Calculated properties

With r²SCAN+rVV10 with HSE06 band edges, we obtain for Pd(111) on Sr2TiO4(001) (K2NiF4 structure) an electron barrier of 1.49 eV.
With HSE06+SOC, we obtain for Ge/ZnSe0.75Te0.25 on Ge(110) (remark: this method failed a lab check: barrier for electrons) an electron barrier from the first layer into the second of 0.147 eV.